Simulation summary

| Formula | Symmetry | System | Functional | Remark | Result |
|---|---|---|---|---|---|
| wurtzite AlN with B on 16.7% of the cation sites | - | (0001) film at +2% biaxial strain, one quasi-random Al40B8N48 cell | r2SCAN | not checked against measurements | static permittivity perpendicular to c (at fixed strain) 11.06; static permittivity along c (at fixed strain) 10.30 |
| CaPtSi | P21/c | r2SCAN structure, axes b < a < c | LAK + Boltzmann transport with a constant mean free path | the same calculation in r2SCAN missed its lab check | apparent carrier density from the size of the mean Hall coefficient at 295 K 2.26 ×10²² cm⁻³; Hall mobility at 295 K per nm of mean free path 0.718 cm²/(V s) |